Simulation summary

crystal, system, method, cell length a [angstrom], b-axis length [angstrom], unit-cell edge length c [angstrom], average of the 4 shortest interatomic distances from the doping site [angstrom], atomic volume change ΔΩ/Ω0 [%]
orthorhombic InS, "Mg_{In}, 1 in every 16 substituted", GGA-PBEsol, 4.131, 10.94, 3.930, 2.615, -3.736